1. AgGaTe2 (silver gallium telluride) [P21/c]: DFT (r2SCAN) formation energy from the elements -0.29 eV atom⁻¹; vs expt.: AgGaTe2 (I-42d): formation enthalpy -119.6 kJ/mol (298 K, EMF)
2. magnesium copper zinc selenide (MgCuZn2Se4) [I-42m], (100) surface, 11.2 Å film: hybrid DFT (HSE06) calculated minimum direct band gap 2.351 eV
3. magnesium scandium silicide (MgSc2Si2) [P4/mbm], Mn dopant on a Sc site (MnSc), 1 in 12: hybrid DFT (HSE06) substitutional energy 2.07 eV
4. CuNaBrI(11-20) slab [P3m1], 8.7 Å film: HISS calculated bandgap energy 3.90 eV
5. La2GaN3 [C2/c], Zn substituting for Ga, 1 in 4: hybrid DFT (HSE06) (remark: doubtful: a hybrid seldom loses a moment, so this one has probably kept a false state from its start) calculated widest DOS gap near the Fermi level EF 2.338 eV, calculated ε(lowest unoccupied) − ε(highest occupied) 0.000 eV, total spin magnetic moment of the cell 0.000 Bohr magnetons, maximum site-projected spin moment 0.000 Bohr magnetons
6. KGeTaS5 [P-1], Mo substituting for Ta, 1 in 6: DFT-PBEsol substitutional energy 1.97 eV
7. Ti-Ru-Pt compound Ti2RuPt5 [Pbam]: OFR2 electronic density of states near the Fermi level (within about 0.4 eV) 0.528 states/eV per atom
8. Zr2Pd2InSb [I-42d]: hybrid DFT (HSE06) calculated widest DOS gap near the Fermi level EF 0.676 eV, calculated ε(lowest unoccupied) − ε(highest occupied) 0.676 eV
9. ordered ZrNi2In0.5Ga0.5(10-10) slab [P-3m1], 7.2 Å film: DFT-PBEsol work function 3.91 eV
10. Nb-Co-Rh compound Nb4Co3Rh [Fmm2]: SevenNet-l3i5 (machine-learned potential) (remark: doubtful: the cell and its end members may not have kept one structure) mixing enthalpy with respect to Pmma NbRh and Pmma NbCo 26.34 meV per atom
11. Ti-Ni-Ag-Al compound Ti6NiAg3Al2 [I4mm]: MACE-MPA-0 (machine-learned potential) formation energy from the elements -0.14 eV atom⁻¹
12. Ru4Ir4Ni [I4/mmm], (110) surface, 11.3 Å film: hybrid DFT (HSE06) calculated bandgap energy 0.00 eV
13. Pt (platinum) [Fm-3m], (311) surface, 3.5 Å film: DFT (r2SCAN) surface energy 1.98 J/m2; vs expt.: Pt (Fm-3m): mean surface energy 2.28 J/m² (solid at melting point)
14. BaTiF6 (barium hexafluorotitanate) [R-3m], (11-20) surface, 7.4 Å film: HISS+SOC calculated minimum direct band gap 8.158 eV
15. Sr-Au-Ga compound Sr2Au3Ga6 [P31m]: HSE12s electronic density of states near the Fermi level (within about 0.4 eV) 0.360 states/eV per atom
16. La-Y-Ni-Sn compound LaYNi4Sn2 [P-6m2], Cu dopant on a Ni site (CuNi) (next to 1 La, 4 Ni, 3 Sn and 3 Y), 1 in 16: DFT-PBEsol electronic density of states near the Fermi level (within about 0.4 eV) 0.695 states/eV per atom
17. Al2CuNiIr2Zr2 [P-4m2], Hf dopant on a Zr site (HfZr), 12.5% Hf: DFT (r2SCAN) cell length a 4.424 Å, c lattice constant 6.252 Å, average bond length at the dopant site (8 nearest neighbors) 2.682 Å, change in average atomic volume -0.215 %
18. TiCs2ClBr5(100) slab [I4mm], 3.7 Å film: hybrid DFT (HSE06) calculated minimum direct band gap 3.030 eV
19. ordered Cd0.75Hg0.25Se0.5S0.5 [Amm2]: DFT-PBEsol polycrystalline transverse sound velocity 1.634 km/s, elastic Debye temperature θD 183.6 K
20. NbCl2I2 [Immm]: r²SCAN+rVV10 calculated widest DOS gap near the Fermi level EF 1.170 eV, calculated ε(lowest unoccupied) − ε(highest occupied) 1.170 eV
21. ordered Ga0.5Al2.5N2P [Cm]: DFT (r2SCAN) calculated widest DOS gap near the Fermi level EF 0.690 eV, calculated ε(lowest unoccupied) − ε(highest occupied) 0.690 eV
22. CoMg7Ge6O21 [R-3], middle pair: r²SCANh (remark: doubtful) calculated widest DOS gap near the Fermi level EF 2.540 eV
23. TiFeSi [Pnma], (010) surface, 5.8 Å film: MACE-MPA-0 (machine-learned potential) surface energy 2.52 J/m2
24. BiLa2SbTe2 [P-4m2], neutral Bi-on-Te antisite defect (BiTe), 24-atom cell, from the pure elements: r²SCAN+D3(BJ)-ATM E_f 2.19 eV